{"formula": "GaAs", "case": "tellurium-on-arsenic substitution next to an arsenic vacancy, net spin moment: 1 μB for charge +1, 0 μB for charge 0", "xc": "r2SCAN", "remark": "one charge is never the lowest (negative U); from an extrapolated curve; such values missed their lab check", "relaxation energy (charge +1, from the geometry of charge 0) [eV]": 0.37}
{"formula": "β-Si3N4", "sg": "P6_3/m", "case": "carbon-on-nitrogen substitution next to interstitial hydrogen, N site with 3 Si ligands, mean bond length 1.74 Å, net spin moment 1 μB when the charge is -1 and 0 μB when it is -2, metastable geometry at charge -1", "xc": "HISS", "remark": "one charge is never the lowest (negative U); the pair isn't bound at some charges; such values missed their lab check", "relaxation energy (charge -1, from the geometry of charge -2) [eV]": 1.52, "relaxation energy (charge -2, from the geometry of charge -1) [eV]": 3.50}
{"formula": "MgO", "case": "platinum-on-magnesium substitution, net spin moment: 1 μB for charge +1, 2 μB for charge 0", "xc": "r2SCAN", "remark": "such values missed their lab check", "relaxation energy (charge +1, from the geometry of charge 0) [eV]": 1.48, "Huang Rhys factor (charge +1, from the geometry of charge 0)": 21, "effective phonon energy (charge +1, along the +1/0 configuration coordinate) [meV]": 64, "relaxation energy (charge 0, from the geometry of charge +1) [eV]": 1.65, "Huang Rhys factor (charge 0, from the geometry of charge +1)": 25, "effective phonon energy (charge 0, along the +1/0 configuration coordinate) [meV]": 62}
{"formula": "monoclinic HfO2", "sg": "P2_1/c", "case": "strontium-on-hafnium substitution next to an oxygen vacancy, on O bonded to 3 Hf at 2.08 Å on average, magnetization 1 μB per cell at charge +1 and 0 μB per cell at charge 0", "xc": "DD-r2SCAN", "remark": "one charge is never the lowest (negative U); from an extrapolated curve; such values missed their lab check", "relaxation energy (charge +1, from the geometry of charge 0) [eV]": 1.16, "Huang Rhys factor (charge +1, from the geometry of charge 0)": 33}
{"formula": "low quartz (SiO2)", "case": "phosphorus-on-silicon substitution next to the oxygen self-interstitial, total magnetization (μB): 1 for q = 0, 0 for q = -1, metastable minimum for q = -1", "xc": "DD-r2SCAN", "remark": "such values missed their lab check", "relaxation energy (charge 0, from the geometry of charge -1) [eV]": 1.71, "Huang Rhys factor (charge 0, from the geometry of charge -1)": 35, "effective phonon energy (charge 0, along the 0/-1 configuration coordinate) [meV]": 43, "relaxation energy (charge -1, from the geometry of charge 0) [eV]": 1.78, "Huang Rhys factor (charge -1, from the geometry of charge 0)": 36, "effective phonon energy (charge -1, along the 0/-1 configuration coordinate) [meV]": 44}
{"formula": "c-BN", "case": "boron-on-nitrogen antisite defect, net spin moment: 2 μB for charge 0, 1 μB for charge -1", "xc": "r2SCAN", "remark": "the spin is unsure; such values missed their lab check", "relaxation energy (charge 0, from the geometry of charge -1) [eV]": 0.69, "Huang Rhys factor (charge 0, from the geometry of charge -1)": 6.2, "effective phonon energy (charge 0, along the 0/-1 configuration coordinate) [meV]": 104, "relaxation energy (charge -1, from the geometry of charge 0) [eV]": 0.76, "Huang Rhys factor (charge -1, from the geometry of charge 0)": 6.2, "effective phonon energy (charge -1, along the 0/-1 configuration coordinate) [meV]": 116}
{"formula": "monoclinic ZrO2", "sg": "P2_1/c", "case": "nitrogen-on-oxygen substitution, on O bonded to 3 Zr at 2.09 Å on average, magnetization 0 μB per cell at charge +5 and 1 μB per cell at charge +4", "xc": "HISS", "remark": "it has rearranged away from the named sites; an unsure charge correction; such values missed their lab check", "relaxation energy (charge +5, from the geometry of charge +4) [eV]": 1.52, "Huang Rhys factor (charge +5, from the geometry of charge +4)": 32, "effective phonon energy (charge +5, along the +5/+4 configuration coordinate) [meV]": 44, "relaxation energy (charge +4, from the geometry of charge +5) [eV]": 1.55, "Huang Rhys factor (charge +4, from the geometry of charge +5)": 30, "effective phonon energy (charge +4, along the +5/+4 configuration coordinate) [meV]": 47}
{"formula": "4H-SiC", "sg": "P6_3mc", "case": "interstitial hydrogen next to interstitial oxygen, total magnetization (μB): 1 for q = 0, 0 for q = -1, metastable minimum for q = -1", "xc": "DD-r2SCAN", "remark": "one charge is never the lowest (negative U); such values missed their lab check", "relaxation energy (charge 0, from the geometry of charge -1) [eV]": 0.73, "Huang Rhys factor (charge 0, from the geometry of charge -1)": 18, "effective phonon energy (charge 0, along the 0/-1 configuration coordinate) [meV]": 37, "relaxation energy (charge -1, from the geometry of charge 0) [eV]": 0.47, "Huang Rhys factor (charge -1, from the geometry of charge 0)": 10, "effective phonon energy (charge -1, along the 0/-1 configuration coordinate) [meV]": 40}